GLLB-SC gives ReSeS (rhenium sulfide selenide) (space group F-43m, #216) a calculated excess of the least direct gap over the band gap in GLLB-SC of 0.55 eV.